[r2SCAN+rVV10] OH-covered a-SiO₂ with 4.1 OH nm⁻², reaction O-H* + SiMe3(OMe) → O-SiMe3* + MeOH (first ligand exchange), 1.45 nm² surface cell (remark: one patch of a glass that a learned potential made): Si-O bond length of the newly formed bond in the product = 1.68 Å